Computed values

- surface reaction NH3(ads) → NH2(ads) + H(ads) on Cp-covered Mo(110) (1.7 Cp nm⁻²), 1.75 nm² surface supercell: optB88-vdW//rev-vdW-DF2 (remark: the same calculation in rev-vdW-DF2 missed its lab check on clean surfaces' barriers) energy barrier for the surface reaction from the adsorbed initial state 0.80 eV, Ea of the reverse step, with the products adsorbed apart as the reference 1.71 eV
- NCCN(ads) → CCN(ads) + N(ads) on the Ru(10-15) surface: r2SCAN+rVV10//rev-vdW-DF2 (remark: the same calculation in rev-vdW-DF2 missed its lab check) energy barrier for the surface reaction from the adsorbed initial state 1.03 eV